a bilayer of GaSe-type GaInS2 (S-Ga-In-S from the bottom) on GaSe-type GaInS2 (S-In-Ga-S from the bottom) sliding from AbbA BccB to AbbA CaaC stacking, sites lettered from the bottom, anions in capitals by DFT (LDA) (remark: the same calculation in r2SCAN+rVV10 missed its lab check) => width of a shear domain wall (Frenkel-Kontorova model) 3.52 nm
HfSiO4 [I41/amd], F on O's site next to Y on Hf's site, charge -1, spin 1/2, about Cs symmetry by DD-PBE0 on HSE06 geometries (remark: this charge is never the stable one) => net spin on all the F atoms 0.00 electrons, net spin on all the Hf atoms 0.05 electrons, net spin on all the O atoms 0.41 electrons, net spin on all the Si atoms 0.54 electrons, net spin on all the Y atoms 0.00 electrons
zinc blende gallium arsenide [F-43m], beryllium replacing gallium adjacent to a gallium vacancy defect, net magnetization 0 μB (q = 0), 1 μB (q = -1), metastable geometry for q = -1 by DFT-r2SCAN (remark: the same atoms are lower as another defect; the spin is unsure; may be a broken-symmetry spin state) => mass-weighted displacement ΔQ between the charge states (0/-1) 3.53 amu^½ Å, largest displacement of an atom between the charge states (0/-1) 0.23 Å
Ti(CH3)Cl3(ads) → Ti(CH3)Cl2(ads) + Cl(ads) on TiSi2(111) (C54 phase, Si termination, H precoverage 17.6 nm⁻²), cell cross-section 1.36 nm^2 by harmonic transition-state theory on r2SCAN+rVV10//rev-vdW-DF2 (remark: the same calculation in rev-vdW-DF2 missed its lab check on clean surfaces' barriers; the surface itself rearranges; the layer rearranges into a higher form than its reference, and a lower one may exist; it may split as it lands; the layer has a lower arrangement that the search missed; the barrier may be far too high, as the path may not begin at the reactant's lowest pose; the saddle has no imaginary mode on a rigid slab; the search may have missed a lower arrangement of the layer; may include a further rebuilding of the surface; may be too fast, as any rise to the separated fragments isn't counted) => log10 of the forward rate constant in s⁻¹ (200 °C) 2.0, log10 of the forward rate constant in s⁻¹ (300 °C) 4.1, log10 of the forward rate constant in s⁻¹ (400 °C) 5.7
amorphous In-Ga-O with In:Ga = 1:5, O atom (bonded to 1 In and 2 Ga at 1.86 to 2.13 Å), quenched sample no. 8, free of defects by r2SCAN with semicore states (remark: such values missed their lab check; a learned potential made the glass) => quadrupole coupling C_Q of ¹⁷O 3.81 MHz
beta-gallium oxide, sulfur replacing oxygen adjacent to interstitial hydrogen, O site in a shell of 3 Ga, mean radius 1.91 Å, charge states +2 and +1 with net moments of 1 μB and 0 μB respectively by DFT-r2SCAN (remark: one charge is never the lowest (negative U); the pair isn't bound at some charges; the host also self-traps holes; such energies were too low in their lab check) => vertical photoionization energy (hole release from charge +2) 0.94 eV
reaction CoCp(CO)2* → Co(CO)2* + (Cp)* on Co(0001) by rev-vdW-DF2 (remark: this method puts whole depositions too far uphill) => reaction energy (each species adsorbed separately) -0.07 eV
tungsten [Im-3m], germanium atoms randomly occupying tungsten lattice sites, N_defects/N_sites = 6.0/100 by DFT-PBEsol => typical distance from Ge to the nearest Ge 3.31 Å, typical distance from Ge to the nearest W 2.71 Å, typical distance from W to the nearest W 2.70 Å
C solute atom at the [001] symmetric tilt Σ5 (210) grain boundary in face-centred cubic Ag, area per solute atom of 0.75 nm² by DFT-r2SCAN (remark: this method missed its lab check) => segregation energy from an interstitial site in bulk Ag (negative if bound) (most stable site) -0.34 eV
monoclinic hafnium oxide [P21/c], lutetium replacing hafnium adjacent to tin replacing hafnium, charge +1, spin 1, about C1 symmetry, nucleus: O with 2 Hf at 2.12 to 2.21 Å and 1 Lu at 2.23 Å, with the most spin by DFT-HSE06 => isotropic ¹⁷O hyperfine coupling a -22.2 MHz, axial ¹⁷O hyperfine coupling b (A∥ = a + 2b) -59.2 MHz, quadrupole coupling eQVzz/h of ¹⁷O -14.1 MHz, field-gradient asymmetry η 0.08, net spin on the atom (in its Voronoi cell) 0.792 electrons, net s spin on the atom (in its PAW sphere) 0.011 electrons
aqueous [Zn(C6H5N3)2(H2O)4]²⁺, octahedral, singlet, ligand bound by 2 ring N, protonated at ring N ×2; ligand, in any protonation state: benzotriazole by B3LYP-D4/C-PCM with no outer waters => O-H bond length of the most positive H 0.971 Å, zero-point energy 826.8 kJ/mol, coordination number of Zn 6
scandium [P63/mmc], (11-20) cleavage, bulk interplanar distance at the cut d = 1.67 Å by RPBE on rescaled r2SCAN geometries (remark: not checked against measurements) => relaxed work of separation (both faces together, in the 1×1 cell) 2.33 J/m², rigid work of separation (both faces together, unrelaxed) 2.41 J/m², peak traction (in rigid separation, estimated at r2SCAN's peak opening) 10.6 GPa
substitutional Ni on the Al site at the Σ3 (111)[1-10] symmetric tilt grain boundary of CsCl-type IrAl, area per solute atom of 0.62 nm² by DFT-PBEsol (remark: not checked against measurements; the solute relaxes over 1 Å off that site) => segregation energy from a substitutional site in bulk IrAl (negative if bound) (most stable site) 0.59 eV
reaction H2O* + O* → 2 OH* on Si-terminated NbSi2(10-12) precovered with 13.7 O per nm², cell cross-section 1.53 nm^2 by r2SCAN+rVV10//rev-vdW-DF2 (remark: the same calculation in rev-vdW-DF2 missed its lab check on clean surfaces' barriers; the layer has a lower arrangement that the search missed; the surface itself rearranges; the layer rearranges into a higher form than its reference, and a lower one may exist; may include a further rebuilding of the surface; the barrier may be too low, as DFT didn't follow the whole path) => energy of the transition state less that on the clean surface, both relative to the gas -0.91 eV
gaseous MnCp(CO)(NCMe), name: (acetonitrile)(carbonyl)(cyclopentadienyl)manganese by binary-encounter-Bethe (BEB) theory on G0W0 levels//ωB97X-D3(BJ) (remark: not checked against measurements; a ground state's spin is unsure) => total electron-impact ionization cross section at 8 eV 0.653 Å², total electron-impact ionization cross section at 10 eV 1.82 Å², total electron-impact ionization cross section at 12 eV 3.04 Å², total electron-impact ionization cross section at 15 eV 5.66 Å², total electron-impact ionization cross section at 20 eV 11.0 Å², total electron-impact ionization cross section at 30 eV 19.1 Å²
rhodium silicide [P213], B20 structure, loaded in tension along [110] under uniaxial stress by DFT-r2SCAN => distance between the Rh-Rh neighbours that the load stretches most (at 10.8% tensile strain) 3.202 Å, distance between the Rh-Rh neighbours that the load stretches most (at 11.1% tensile strain) 3.226 Å, distance between the Rh-Rh neighbours that the load stretches most (at 11.5% tensile strain) 3.160 Å, distance between the Rh-Rh neighbours that the load stretches most (at 12.5% tensile strain) 3.278 Å, distance between the Rh-Rh neighbours that the load stretches most (at 12.8% tensile strain) 3.339 Å, distance between the Rh-Rh neighbours that the load stretches most (at 13.1% tensile strain) 3.368 Å